HSEsol run on Zr3Ti3FeSe2 in P31m finished: electronic DOS in a window of about ±0.4 eV centered on the Fermi energy = 0.470 states/eV per atom
hybrid DFT (HSE06) run on InNbTa in No. 107, Ga-for-In substitution (Ga_In), 1/9 substitution finished: electronic DOS in a window of about ±0.4 eV centered on the Fermi energy = 0.573 states/eV per atom
MACE-MPA-0 (machine-learned potential) run on AlPdLu in No. 189, (10-10) facet, t_film = 12.4 Å finished: surface energy σ = 1.27 J/m^2
r²SCAN+rVV10 run on Zn4CuSc5 in No. 123, neutral Sc vacancy (V_Sc) (site 3 of 3), 40-site supercell, all Δμ = 0 relative to the elemental phases finished: defect formation energy = 2.16 eV
DFT (r2SCAN) run on TiZrAs in No. 139 finished: electronic DOS in a window of about ±0.2 eV centered on the Fermi energy = 0.495 states/eV per atom
DFT (r2SCAN) run on InRh2P in No. 59, (100) facet, t_film = 5.3 Å finished: work function Φ = 4.74 eV
DFT (r2SCAN) run on Al5W in No. 182, Si-for-W substitution (Si_W), 1/8 substitution finished: lattice parameter along the a axis = 4.864 Å, cell parameter along the c axis = 8.906 Å, ⟨d⟩ from the doped site to its 12 NNs = 2.818 Å, volume change per atom = 0.638 %
BEEF-vdW run on ordered HfSnS3.5Se0.5 in No. 6, neutral S vacancy (V_S) (site 7 of 7), 24-atom supercell finished: calculated E_LUMO − E_HOMO = 0.000 eV
TASK run on ordered Sn0.25Ge0.5Si0.25C in No. 82 finished: calculated VBM–CBM gap = 2.23 eV
DFT (PBEsol) run on Cs2MoOCl5 in I4mm, (100) surface, 14.3 Å film finished: surface energy σ = 0.09 J/m^2
hybrid DFT (HSE06) run on Ca4Pb3BaTe8 in No. 139 finished: mixing energy relative to BaCaTe2 and PbCaTe2 in the P4/mmm structure = 6.276 meV/atom
HISS+SOC run on Sn2ZrS6 in No. 162, two-dimensional (2D) nanosheet, number of layers: 3 finished: CBM effective mass = 0.39 m_0
DFT (r2SCAN) run on TaMoTiC3 in No. 12, (010) facet, t_film = 4.6 Å finished: mean nearest-neighbour distance = 2.129 Å, slab thickness between the outermost nuclei = 3.125 Å, shortest interatomic distance d_min = 2.056 Å
DFT (PBEsol) run on BiAu5Mg in No. 123, neutral Au-on-Bi antisite defect (Au_Bi), 28-site supercell, all Δμ = 0 relative to the elemental phases finished: defect formation energy = 0.56 eV
DFT (r2SCAN) run on BaMg2FeH8 in P-3m1, Cu substituting for Mg, 1 in 6 finished: total magnetic moment per cell = 1 Bohr magnetons, maximum spin magnetic moment on a single atom = 0.267 Bohr magnetons
DFT-LDA run on ZnCu2GeS2Se2 in No. 31, (010) facet, t_film = 13.2 Å finished: conduction band minimum below the vacuum level = 4.56 eV